Simulation summary

Crystal; Symmetry; System; Method; Result
CaMg2InO; P4/mmm; -; DFT (r2SCAN); "unit-cell edge length a 4.410 Å; c-axis lattice parameter 4.769 Å; mass density 3.930 g/cm³; mean distance to the closest neighbouring atom 2.423 Å; average distance d_avg from Ca to the 2 nearest atoms 2.385 Å"
HfFeIr₂Co₂Ga₂; P-4m2, tetragonal; -; DFT-PBEsol; "unit-cell edge length a 4.010 Å; c-axis lattice parameter 6.646 Å; mass density 13.61 g/cm³; mean distance to the closest neighbouring atom 2.550 Å; average distance d_avg from Ga to the 12 nearest atoms 2.683 Å"
MoFeIr₂; P4/mmm, tetragonal; -; DFT (r2SCAN); "unit-cell edge length a 3.780 Å; c-axis lattice parameter 3.774 Å; mass density 16.51 g/cm³; mean distance to the closest neighbouring atom 2.671 Å; average distance d_avg from Fe to the 12 nearest atoms 2.672 Å"
Mn₂SSe₂; -; freestanding sheet, parallel-stacked bilayer, Se on top of Se; r2SCAN+rVV10; "unit-cell edge length a 3.561 Å; mean distance to the closest neighbouring atom 2.504 Å; vertical height h between the lowest and highest atoms 15.40 Å; center-to-center interlayer distance 9.496 Å"